According to HSE06, C on the O site neighboring Nb on the Zr site in monoclinic ZrO2 (lowest-energy configuration for each charge state) (remark: not checked against measurements) has a relaxation volume at charge -1, Fermi level at the top of the valence band of 0.9 Å3, a relaxation volume in charge state -1 with the Fermi level at the conduction band minimum of 1.5 Å3, a dE_f/dε_∥ ((001) biaxial strain, tension positive, charge state -1, EF = E_VBM) of -30 meV/% and a strain derivative of the defect formation energy under uniaxial tension along [100], charge state -1, Fermi level at the VBM of -38 meV/%.
At the DD-r2SCAN level, Zr on the Al site neighboring Zr on the Al site in w-AlN (lowest-energy configuration for each charge state) (remark: not checked against measurements) shows a relaxation volume at charge +1, Fermi level at the top of the valence band of 18.5 Å3, a relaxation volume in charge state +1 with the Fermi level at the conduction band minimum of 25.5 Å3, a dE_f/dε_∥ ((001) biaxial strain, tension positive, charge state +1, EF = E_VBM) of -335 meV/%, a rate of change of the formation energy with uniaxial-stress tensile strain along [100], q = +1, Fermi energy at the valence band edge, lowest value over orientations of -134 meV/% and an upper limit over orientations of the formation energy vs. tensile strain slope, uniaxial stress along [100], charge +1, Fermi energy at the valence band edge of -90 meV/%.
At the HSE06 level, Ca on the Al site neighboring Mg on the Al site in corundum (Al2O3) (lowest-energy configuration for each charge state) (remark: the pair may not be bound; not checked against measurements) shows a relaxation volume at charge -2, Fermi level at the top of the valence band of 17.7 Å3, a relaxation volume in charge state -2 with the Fermi level at the conduction band minimum of 1.2 Å3, a dE_f/dε_∥ ((001) biaxial strain, tension positive, charge state -2, EF = E_VBM) of -701 meV/%, a rate of change of the formation energy with uniaxial-stress tensile strain along [100], q = -2, Fermi energy at the valence band edge, lowest value over orientations of -259 meV/% and an upper limit over orientations of the formation energy vs. tensile strain slope, uniaxial stress along [100], charge -2, Fermi energy at the valence band edge of -234 meV/%.
At the DD-r2SCAN level, Ga on the Si site neighboring a Si-on-C antisite in 4H-SiC (lowest-energy configuration for each charge state) (remark: not checked against measurements) shows a relaxation volume in charge state 0 of 18.1 Å3, a strain derivative of the formation energy in charge state 0 under tensile biaxial strain in the (001) plane of -438 meV/%, a rate of change of the formation energy with uniaxial-stress tensile strain along [100], q = 0, lowest value over orientations of -237 meV/% and a dE_f/dε for uniaxial stress ∥ [100] (ε > 0 in tension, q = 0, max. over orientations) of -144 meV/%.
At the DD-r2SCAN level, Al at a substitutional site neighboring an interstitial Cr atom in diamond cubic Si (lowest-energy configuration for each charge state) shows a relaxation volume at charge +1, Fermi level at the top of the valence band of 11.9 Å3, a relaxation volume in charge state +1 with the Fermi level at the conduction band minimum of 9.2 Å3, a lowest (most negative or least positive) strain derivative of the formation energy among defect orientations, (001) biaxial tension, charge state +1, Fermi level at the valence band maximum of -113 meV/%, a biaxial strain coefficient of the defect formation energy ((001) plane, tensile positive), highest value over all orientations, charge state +1, Fermi energy at the valence-band edge of -55 meV/%, a rate of change of the formation energy with uniaxial-stress tensile strain along [110], q = +1, Fermi energy at the valence band edge, lowest value over orientations of -65 meV/% and an upper limit over orientations of the formation energy vs. tensile strain slope, uniaxial stress along [110], charge +1, Fermi energy at the valence band edge of -4 meV/%.
At the r²SCAN level, interstitial F in VSi2 (P6222) (most stable site, F next to 1 Si and 2 V) (remark: rough, from a coarse k-mesh) shows a trace of the relaxation volume tensor of 14.3 Å3.
According to r²SCAN, Mg on the Ga site neighboring Te on the P site in zinc-blende GaP (lowest-energy configuration for each charge state) (remark: not checked against measurements) has a relaxation volume in charge state 0 of 21.6 Å3, a strain derivative of the formation energy in charge state 0 under tensile biaxial strain in the (001) plane of -136 meV/%, a rate of change of the formation energy with uniaxial-stress tensile strain along [110], q = 0, lowest value over orientations of -77 meV/% and a dE_f/dε for uniaxial stress ∥ [110] (ε > 0 in tension, q = 0, max. over orientations) of -57 meV/%.
According to r²SCAN, interstitial N (N_i) diffusion in Re (P63/mmc, No. 194) (at the top of the highest barrier on the 3D diffusion pathway, 4 Re neighboring N) (remark: rough, from a coarse k-mesh) has a trace of the relaxation volume tensor of 9.1 Å3.
At the HSE06 level, N on the O site neighboring Zn on the Ga site in β-Ga2O3 (C2/m, No. 12) (lowest-energy configuration for each charge state) (remark: not checked against measurements) shows a relaxation volume in charge state 0 of 5.9 Å3, a strain derivative of the formation energy in charge state 0 under tensile biaxial strain in the (001) plane of -218 meV/% and a formation energy change per unit tensile strain under [100] uniaxial stress, defect charge 0 of -113 meV/%.
According to r²SCAN, an interstitial H atom in Ta (P42/mnm, No. 136) (another low-energy configuration, H with 4 neighboring Ta, 1.93 Å from the closest Ta site of the perfect crystal) (remark: rough, from a coarse k-mesh) has a trace of the relaxation volume tensor of 2.0 Å3.
At the r²SCAN level, an interstitial Ar atom in RuSi (Pm-3m, No. 221) (lowest-energy site, Ar kicks out Si and occupies its site, Ar coordinated by 8 Ru and 7 Si, host Si displaced off-lattice) (remark: rough, from a coarse k-mesh) shows a trace of the relaxation volume tensor of 34.3 Å3.
At the HSE06 level, Mn on the Ga site neighboring P on the N site in wurtzite GaN (lowest-energy configuration for each charge state) (remark: not checked against measurements) shows a relaxation volume in charge state 0 of 14.3 Å3, a strain derivative of the formation energy in charge state 0 under tensile biaxial strain in the (001) plane of -383 meV/% and a formation energy change per unit tensile strain under [100] uniaxial stress, defect charge 0 of -130 meV/%.
At the r²SCAN level, Al at a substitutional site neighboring C at a substitutional site in diamond-cubic Ge (lowest-energy configuration for each charge state) shows a relaxation volume at charge -1, Fermi level at the top of the valence band of -26.3 Å3, a relaxation volume in charge state -1 with the Fermi level at the conduction band minimum of -33.8 Å3, a dE_f/dε_∥ ((001) biaxial strain, tension positive, charge state -1, EF = E_VBM) of 153 meV/% and a strain derivative of the defect formation energy under uniaxial tension along [110], charge state -1, Fermi level at the VBM of 75 meV/%.
At the DD-r2SCAN level, La on the Zr site neighboring Sr on the Hf site in HfZrO4 (Pc, No. 7) (ordered alloy, ground-state structure in each charge state) (remark: not checked against measurements) shows a relaxation volume in charge state 0 of 28.1 Å3.
According to HSE06, Ta on Hf's site next to Y on Hf's site in monoclinic HfO2 (P21/c) (in its lowest form at each charge) (remark: not checked against measurements) has a relaxation volume at charge +1, Fermi level at the top of the valence band of 3.5 Å3 and a relaxation volume in charge state +1 with the Fermi level at the conduction band minimum of 3.5 Å3.
At the HSE06 level, S on O's site next to interstitial H in alpha-quartz SiO2 (P3221) (in its lowest form at each charge) (remark: not checked against measurements) shows a relaxation volume at charge -1, Fermi level at the top of the valence band of 34.9 Å3, a relaxation volume in charge state -1 with the Fermi level at the conduction band minimum of 18.1 Å3, a dE_f/dε_∥ ((001) biaxial strain, tension positive, charge state -1, EF = E_VBM) of -132 meV/%, a rate of change of the formation energy with uniaxial-stress tensile strain along [100], q = -1, Fermi energy at the valence band edge, lowest value over orientations of -81 meV/% and an upper limit over orientations of the formation energy vs. tensile strain slope, uniaxial stress along [100], charge -1, Fermi energy at the valence band edge of -38 meV/%.